DFT results

Task: estimate the r²SCAN result for Ge at the Σ19 (116)[1-10] symmetric tilt grain boundary in bcc Mo (substituting on the most compressed Mo site, one solute atom per 0.61 nm²) (remark: this method missed its lab check).
Answer: energy change on moving the solute from a substitutional site in bulk Mo to the segregation site -1.43 eV